Simulation summary

At the r²SCAN level, Os diffusing by the vacancy mechanism in Re in P6<sub>3</sub>/mmc (substitutional on the Re site, paired with V_Re) shows a q<sub>Bader</sub>(Os) at the transition state of -0.42 e, a μ(Os) at the transition state of 0 μ_B, a saddle-point relaxation volume of -3.1 Å³ and a shortest Os-Re interatomic distance at the saddle point of 2.54 Å.